Calculated properties

- LaScH2ClI3 [#156]: MACE-MPA-0+D3(BJ) (machine-learned potential) Voigt–Reuss–Hill shear modulus 17.86 GPa, Young's modulus (Voigt–Reuss–Hill average) 44.26 GPa, C11 68.55 GPa, C12 26.89 GPa, C13 6.69 GPa, C33 47.18 GPa